First-principles data

We ran DFT-r2SCAN on Ca2GaNbO6 [#12] and found that its hole mass (along b) is 1.3 m_e, its hole mass (along c) is 1.4 m_e and its hole mass (normal to the bc plane) is 15 m_e.
When Ta2Pt3S8 [Pbam] is calculated with DFT-r2SCAN, the hole mass (along c) is 1.0 m_e, the hole mass (along a) is 1.2 m_e and the hole mass (along b) is 2.4 m_e.
We ran DFT-r2SCAN on Li8N2Po [#109] and found that its hole mass (in the ab plane) is 1.9 m_e and its hole mass (along c) is 1.8 m_e.
We ran r2SCAN+rVV10 on TlIn4Br5 [#71] and found that its hole mass (along b) is 0.30 m_e, its hole mass (along a) is 0.34 m_e and its hole mass (along c) is 0.48 m_e.